First-principles data

Task: estimate the r2SCAN+U result for trigonal Cs₃Rb₂PuF₉ in No. 164.
Answer: Bader partial charge averaged over Cs sites 0.91 e, Bader partial charge averaged over Rb sites 0.89 e, Bader partial charge averaged over Pu sites 2.72 e and Bader partial charge averaged over F sites -0.81 e

Task: estimate the DFT-r2SCAN result for tetragonal Pd₇AgGe₂ in No. 139.
Answer: Bader partial charge averaged over Pd sites -0.18 e, Bader partial charge averaged over Ag sites 0.14 e and Bader partial charge averaged over Ge sites 0.56 e